Calculated properties

1. LaIr3 in R-3m, at the r2SCAN equilibrium geometry: HSE06 + Boltzmann transport with a constant mean free path (remark: the same calculation in r2SCAN missed its lab check) apparent charge-carrier density from the modulus of the mean Hall constant at 295 K 2.83 ×10²² cm⁻³, Hall-effect mobility at 295 K per nm of carrier mean free path 1.25 cm2/V·s
2. a-InGaZnO (In:Ga:Zn = 3:2:1), O atom (bonded to 3 In and 1 Ga at 1.86 to 2.41 Å), defect-free, melt-quenched sample 2: r2SCAN with semicore states (remark: such values missed their lab check; a learned potential made the glass) nuclear quadrupole coupling constant C_Q of ¹⁷O -2.98 MHz
3. CH2C(CH)OH adsorbate on Ru(0001): r2SCAN+rVV10//rev-vdW-DF2 (remark: the same calculation in rev-vdW-DF2 missed its lab check) formation energy referenced to gas-phase CH4, H2O and H2 2.61 eV
4. CH3O adlayer/MoSi2(10-11) (hexagonal phase, Si-terminated), simulation cell of 1.07 nm² in the surface plane: RPBE//rev-vdW-DF2 (remark: not checked against measurements; the surface itself rearranges; at best metastable in rev-vdW-DF2) average formation energy ΔE_form per adsorbed species at 9.4 adsorbates/nm², with gaseous CH4, H2O and H2 as references 1.04 eV
5. β-Si3N4(0001) with NH2 and NH coverages of 6.0 and 6.0 nm⁻², etch step (*N)2(*NH)SiBr + HF(g) → (*N)2SiBrF···*NH2 (HF adding across the Si-N back bond (to *NH)), periodic slab with a lateral area of 1.50 nm²: r2SCAN+rVV10 (remark: charges from the smooth valence density) transition-state Bader charge q of the reacting silicon atom 2.97 e, transition-state Bader charge q of the reacting nitrogen atom -1.92 e, transition-state Bader charge q of the reacting fluorine atom -0.82 e, transition-state Bader charge q of the reacting hydrogen atom 0.57 e
6. a-InGaZnO4 (low density, 4.75 g/cc), In atom (with a share of the trapped electrons; neighbours O at 2.09, 2.15 and 2.18 Å; nearest metal Zn at 2.79 Å; 1.62 Å from the defect) at an O vacancy (charge 0; the missing O was bonded to 1 In, 1 Ga and 1 Zn; nearest metals In at 1.6 Å, Ga at 1.7 Å, Zn at 1.8 Å, In at 3.7 Å and Zn at 4.0 Å): r2SCAN ΔSCF (remark: not checked against measurements; a learned potential made the glass) In 3d XPS binding energy shift vs. the mean over In atoms in the defect-free film 0.16 eV
7. OH-terminated amorphous SiO2 (4.1 OH nm⁻²), reaction O-[C4H12NSi]* + Hf(NEtMe)4 → O-Hf(NEtMe)3* + [C4H12NSi]NEtMe (Hf(NEtMe)4 = tetrakis(ethylmethylamido)hafnium) at a full inhibitor layer of bis(dimethylamino)dimethylsilane (bound by SiMe2(NMe2)2 + H* → SiC4H12N* + C2H7N; 2.1 per nm²), less one molecule per cell,, lateral cell area: 1.45 nm²: ωB97M-V//r2SCAN+rVV10 (remark: not checked against measurements; one patch of a glass that a learned potential made; the reference layer relaxed to a lower form; the slab has a lower form) energy of the transition state with respect to the separated reactants 0.72 eV, energy barrier with respect to the adsorbed state 1.72 eV, reaction energy from the separated reactants to the adsorbed products -0.98 eV, ΔEr for non-interacting reactants going to non-interacting products -0.11 eV
8. P-4m2 phase of Si3Ge in which boron substitutes for 4.17% of the silicon atoms (1.5×10²¹ dopants per cm³), ordered alloy, periodic array of neutral dopants, site beside 4 Si, at the undoped r2SCAN lattice, site symmetry -42m, no spin-orbit coupling: r2SCAN (remark: not checked against measurements; another form is close in energy, and other methods may prefer it) cell volume times rms matrix element of the dopant potential between valence states separated by 0.81 Å⁻¹ and lying 0.34 eV from the band edge 4 eV Å³
9. pair of neutral C and Ru atoms in vacuum, spin-polarized (unrestricted), lowest state found: scalar-relativistic r2SCAN ⟨S²⟩ at 1 Å 0.00, ⟨S²⟩ at 1.1 Å 0.00, ⟨S²⟩ at 1.2 Å 0.00, ⟨S²⟩ at 1.3 Å 0.00, ⟨S²⟩ at 1.4 Å 0.00
10. OH-terminated amorphous Al2O3 (7.2 OH nm⁻²), reaction O-H* + AlMe2(OiPr) → O-AlMe2* + iPrOH (AlMe2(OiPr) = isopropoxodimethylaluminium) at a full inhibitor layer of (dimethylamino)trimethylsilane (bound by SiMe3(NMe2) + H* → SiC3H9* + C2H7N; 2.7 per nm²), lateral cell area: 1.11 nm²: ωB97M-V//r2SCAN+rVV10 (remark: not checked against measurements; one patch of a glass that a learned potential made; the slab has a lower form; the top may be a constrained point on the way into the layer) energy of the transition state with respect to the separated reactants -0.53 eV, increase in TS energy caused by the inhibitor, relative to the uninhibited surface, each at its best site 1.79 eV
11. an isolated pair of neutral Ar and Ru atoms, lowest electronic state found, classical scattering by the repulsive part of the potential, by centre-of-mass energy: scalar-relativistic LDA (remark: not checked against measurements) transport cross section at 100 eV 3.81 Å², transport cross section at 300 eV 2.37 Å², transport cross section at 1000 eV 1.27 Å², transport cross section at 3000 eV 0.618 Å²
12. the reaction WOF4* + Al* → WOF3* + AlF* on W(110): optB88-vdW//rev-vdW-DF2 (remark: this method puts whole depositions too far uphill) reaction energy E_rxn, non-interacting separate adsorbates -1.57 eV
13. an O vacancy near the interface of amorphous SiO2 on amorphous InGaZnO4 (model 2), 3.0 Å into the amorphous SiO2 from interface 2, at a site bonded to 2 Si: TASK (remark: one site in one model; shallow levels aren't counted; a nearby site is lower; a lower state of another sort isn't counted) stable charge state at the VBM of amorphous InGaZnO4 2 e, defect charge state with the Fermi level at the conduction band edge of amorphous InGaZnO4 0.00 e
14. acetylacetone (enol) adsorbed on Si(110), with one H on each top Si atom, coverage 0.80 per nm², intact: rev-vdW-DF2//r2SCAN+rVV10 (remark: not checked against measurements; at best metastable, as a reacted form is lower in r2SCAN+rVV10) adsorption energy (negative if bound) -0.40 eV
15. dissociative electron attachment to gas-phase WOF4 yielding WF4⁻ + O: r2SCAN-D4//ωB97X-D3(BJ) (remark: not checked against measurements) reaction threshold energy from thermochemistry at 0 K 5.60 eV
16. anatase TiO2 in I41/amd, Y on Ti's site next to interstitial H, charge 0: r2SCAN (remark: such values missed their lab check) O 1s initial-state CLS (binding-energy scale, perfect-crystal reference) of one atom at a distance of 1.1 Å from the defect centre 0.39 eV, O 1s BE(defective) − BE(pristine), initial state only, 2-atom mean for the lower-valued of 2 kinds of site at 2.3 Å from the defect centre -0.23 eV, initial-state O 1s core-level shift (CLS, binding-energy scale) from pristine bulk for one atom in the shell 2.3 Å from the defect center, higher in value of the shell's 2 site classes -0.19 eV, O 1s core-electron binding energy shift ΔCEBE referenced to defect-free bulk (initial-state model, mean of 2 atoms at a distance of 2.8 Å from the defect centre) 0.01 eV, initial-state ΔEB(O 1s), defective minus perfect crystal, for a single atom 3.2 Å from the defect centre (lower signed value of 2 site types there) -0.28 eV, initial-state O 1s core-level shift (CLS, binding-energy scale) from pristine bulk for one atom in the shell 3.2 Å from the defect center, higher in value of the shell's 2 site classes 0.02 eV
17. bare Ru(0001) versus bare amorphous Al2O3, initial uptake of bis(ethylcyclopentadienyl)ruthenium with no inhibitor, precursor pressure of 10 Pa: transition-state theory on r2SCAN+rVV10 (no better than guessing on published processes) (remark: this method missed its lab check on sticking probabilities; first steps on ideal surfaces, not a film's selectivity; one patch of a glass that a learned potential made; the limits are for a further step that takes 1 s or no time; this approach missed its lab check on selectivity; uptake on Ru(0001) may be too high; uptake on bare Al2O3 may be too high) lower limit of log10 of the uptake rate on Ru(0001) over that on bare Al2O3 (150 °C) 0.0, lower limit of log10 of the uptake rate on Ru(0001) over that on bare Al2O3 (250 °C) 0.0, lower limit of log10 of the uptake rate on Ru(0001) over that on bare Al2O3 (350 °C) 10.3, upper limit of log10 of the uptake rate on Ru(0001) over that on bare Al2O3 (150 °C) 20.2, upper limit of log10 of the uptake rate on Ru(0001) over that on bare Al2O3 (250 °C) 19.8, upper limit of log10 of the uptake rate on Ru(0001) over that on bare Al2O3 (350 °C) 19.4
18. asymmetric Σ17 GB (1 -5 5)∥(-7 -1 1) in bcc Mo, θ = 61.9°, with O on an interstitial site, site 13 of 60, sorted from most to least stable with an ML potential, 0.71 solute atoms nm⁻²: r2SCAN (remark: not checked against measurements) ΔE_seg (reference: solute at its most stable site in bulk Mo, negative = favourable) -2.21 eV
19. gas-phase dissociative ionization e⁻ + Ti(NHMe)(OMe)3 → Ti(NHMe)(OMe)2⁺ + OCH3 + 2 e⁻: r2SCAN-D4//ωB97X-D3(BJ) (remark: not checked against measurements) reaction threshold energy from thermochemistry at 0 K 10.21 eV
20. OSG (SiCOH) with two methyl groups per three Si atoms (modeled as Si27C18O45H54), reaction Si-CH3 + NH3 → Si-NH2 + CH4 of one molecule with one Si-CH3 bond, one bond selected for low ETS, r = 1.83 Å, θ(Si–C–X) = 110°/110°/112°, nearest neighbors of attacked Si: 3 O and 1 C, of leaving C: 3 H and 1 Si: r2SCAN+rVV10 (remark: not checked against measurements; the glass is a bond-switching model) pre-reactive complex energy relative to the separated reactants (free molecule and empty glass) 0.30 eV
21. substrate-free ultrathin HfO2 film (polar orthorhombic Pmn21 parent phase, (011) orientation, 5 cation layers), indexed on a 3.4 × 5.1 × 3.8 Å cell, with 1 × (OH⁻ added on the positive face and H⁺ added on the negative face) per 43 Å² cell, faces named by its polarization as cut: LDA on r2SCAN+rVV10 geometries (remark: not checked against measurements) energy of the parent bulk crystal relative to the bulk monoclinic (P21/c) phase 101.0 meV per cation
22. reaction Rh(cod)* → Rh(cyclo[CCH2CH2CHCHCH2CH2CH])* + H* on Rh(211), cod: 1,5-cyclooctadiene: RPBE//rev-vdW-DF2 reaction barrier measured from the adsorbed reactant 0.30 eV
23. adlayer of MeCp on Si-terminated ZrSi2(021) (axes c < a < b), simulation cell of 1.53 nm² in the surface plane: optB88-vdW//rev-vdW-DF2 (remark: not checked against measurements) ΔEf per adsorbate at 0.7 nm^-2 vs. CH4(g) and H2(g), mean 5.33 eV, ΔEf per adsorbate at 1.3 nm^-2 vs. CH4(g) and H2(g), mean 5.34 eV, ΔEf per adsorbate at 2.0 nm^-2 vs. CH4(g) and H2(g), mean 5.48 eV, ΔEf per adsorbate at 2.6 nm^-2 vs. CH4(g) and H2(g), mean 5.62 eV, ΔEf per adsorbate at 3.3 nm^-2 vs. CH4(g) and H2(g), mean 5.70 eV, ΔEf per adsorbate at 3.9 nm^-2 vs. CH4(g) and H2(g), mean 5.87 eV
24. wurtzite gallium nitride, substitutional Pt on the Ga site, lowest-energy structure taken separately for each charge: r2SCAN (remark: not checked against measurements) defect relaxation volume for q = 0 6.2 Å³, strain derivative of the formation energy in charge state 0 under tensile biaxial strain in the (001) plane -102 meV/%, strain coefficient of the formation energy for uniaxial stress along [100], tension positive, charge state q = 0 -35 meV/%